{"formula": "interstitial chlorine in amorphous indium gallium zinc oxide (In:Ga:Zn = 2:1:2)", "case": "charge -1, as a chloride ion, with Cl bonded to Zn at 2.33 Å, In at 2.78 Å", "xc": "r2SCAN meta-GGA", "remark": "a learned potential made the glass", "highest harmonic wavenumber of the defect's atoms, with the host held [cm-1]": 242, "Bader charge of that Cl [e]": -0.68}
{"formula": "ZnEt2 adsorbed on α-cristobalite SiO2(101) with 2.4 OSiMe3 and 2.4 OH per nm²", "case": "molecularly adsorbed at 0.61 per nm²", "xc": "r²SCAN+rVV10", "remark": "distant slab atoms move, so it may depend on the cell's size; one of several forms of this termination", "shortest bond from adsorbate Zn to surface O [Å]": 2.48, "largest change in Zn-C bond length on adsorption [Å]": 0.016}
{"formula": "the aqueous reaction Si(OH)3(OCH3) + HF → CH3OH + SiF(OH)3", "case": "undissociated molecules at 1 mol/L in pure water, no explicit solvent", "xc": "r²SCAN-D4/SMD//B3LYP-D4", "remark": "checked against only a few measurements; the continuum hydrates HF too weakly", "Gibbs energy of reaction at 25 °C [kJ/mol]": -46.6}
{"formula": "a single Pt adatom on monolayer 1T-HfS2", "case": "including any reaction with the surface", "xc": "r²SCAN+rVV10", "remark": "this method missed its lab check; it reacts with the surface, and a lower structure may well be missing", "binding energy against the free atom (positive if bound) [eV]": 4.63}
{"formula": "isolated neutral Cu–Rh atom pair", "case": "lowest-energy state found, with respect to the isolated atoms", "xc": "scalar-relativistic LDA", "remark": "not checked against measurements", "interaction energy (2.2 Å apart) [eV]": -3.066}
{"formula": "gallium zinc oxide (amorphous, 1 Ga per 2 Zn)", "case": "O atom (bonded to 1 Ga and 3 Zn at 1.87 to 2.18 Å), defect-free, melt-quenched sample 1", "xc": "HSE06 on r²SCAN geometries", "remark": "such values missed their lab check; a learned potential made the glass", "quadrupole coupling C_Q of ¹⁷O [MHz]": 1.75}
{"formula": "gaseous SiHI2", "case": "name: diiodosilyl radical", "xc": "PBE0-D3(BJ)//ωB97X-D3(BJ)", "remark": "not checked against measurements", "vertical ionization energy [eV]": 8.20, "vertical electron affinity [eV]": 1.80, "adiabatic electron affinity [eV]": 2.67, "anion vertical detachment energy [eV]": 3.16}
{"formula": "electron ionization of gaseous HC3N with neutral loss of NCC to leave CH⁺ and 2 free electrons", "case": "parent molecule: cyanoacetylene", "xc": "ωB97M-V//ωB97X-D3(BJ)", "thermochemical threshold energy at 0 K [eV]": 19.81}
{"formula": "reaction BH2(CH=CH2)(g) + e⁻ → BH2⁻(g) + C2H3(g)", "xc": "ωB97M-V//ωB97X-D3(BJ)", "remark": "not checked against measurements; a ground state's spin is unsure", "thermochemical threshold energy at 0 K [eV]": 4.80}
{"formula": "amorphous In-Ga-Zn oxide (In:Ga:Zn = 4:2:3)", "case": "O atom (bonded to 1 In, 1 Ga and 1 Zn; 3.20 Å from the defect) at interstitial H (charge +1; as a hydroxyl; nearest metals Zn at 2.4 Å, Zn at 2.5 Å, Zn at 2.6 Å, In at 2.8 Å and In at 3.6 Å)", "xc": "r2SCAN meta-GGA", "remark": "such values missed their lab check; a learned potential made the glass; includes a lasting rearrangement of the glass", "quadrupole coupling C_Q of ¹⁷O [MHz]": 3.58, "field-gradient asymmetry η": 0.45}
{"formula": "gaseous MoCp2(OMe)2⁺", "case": "doublet, cation of: bis(cyclopentadienyl)dimethoxomolybdenum", "xc": "ωB97X-D3(BJ)", "largest Cp-Mo-O angle [degrees]": 108, "O-Mo-O angle [degrees]": 84}
{"formula": "amorphous In-Ga-Zn oxide (In:Ga:Zn = 5:1:3)", "case": "O atom (bonded to 3 In and 1 Zn at 1.98 to 2.22 Å), defect-free, quenched sample 3", "xc": "LAK on r²SCAN geometries", "remark": "such values missed their lab check; a learned potential made the glass", "quadrupole coupling C_Q of ¹⁷O [MHz]": 1.64}